Calculated properties

| Formula | Symmetry | System | Theory | Remark | Result |
|---|---|---|---|---|---|
| FeS | P63/mmc | - | DFT-PBE | - | density of states within about 0.2 eV of the Fermi level 1.045 states/eV per atom; mean Fermi velocity 2.565 10⁵ m/s |
| Rb2CdHfS4 | P-6m2 | at the lattice parameters of Rb2CdHfSe4 | DFT-PBE | doubtful: the average over energy may be far from the value at the Fermi level itself, and can even change the other way | density of states within about 0.2 eV of the Fermi level 0.450 states/eV per atom |
| Sr2NbSnO6 | P4/mmm | - | optB88-vdW | - | density of states within about 0.2 eV of the Fermi level 0.249 states/eV per atom |
| ZrPtSiP | P4/nmm | - | DFT-r2SCAN | - | density of states within about 0.2 eV of the Fermi level 0.412 states/eV per atom |
| AgSbSe2 | R-3m | on the lattice of AgAsSe2 | DFT (LDA) | - | density of states within about 0.2 eV of the Fermi level 0.184 states/eV per atom; mean Fermi velocity 6.401 10⁵ m/s |
| W2Co2CuAl3 | Pmmm | under 12 GPa pressure | DFT-PBEsol | - | density of states within about 0.2 eV of the Fermi level 0.720 states/eV per atom |
| HfMoCN | R3m | - | LAK | - | density of states within about 0.2 eV of the Fermi level 0.489 states/eV per atom |
| CuO | P42/mmc | +4.5% biaxial strain in the (100) plane, other dimensions held | DFT-PBEsol | - | density of states within about 0.2 eV of the Fermi level 0.573 states/eV per atom; mean Fermi velocity 2.898 10⁵ m/s; energy relative to the unstrained cell 48.83 meV/atom; mean in-plane stress, positive in tension 15.63 GPa |